Formula	System	Functional	Remark	Result
gaseous MoOF	-	ωB97M-V//PBE0-D3(BJ)	-	ground-state spin multiplicity 4
polar orthorhombic (Pca2_1) Hf$_{0.5}$Zr$_{0.5}$O$_{2}$, Gd on 12.5% of cation sites, Si on 6.25% of cation sites, compensating O vacancies on 3.12% of O sites	fully relaxed Hf$_{13}$Zr$_{13}$Gd$_{4}$Si$_{2}$O$_{62}$ supercell, one special quasi-random structure	DFT (PBEsol)	not checked against measurements; a more distorted form of the stress-free polar phase is lower	lattice constant a 5.240 Å; lattice constant b 5.080 Å; lattice constant c 5.105 Å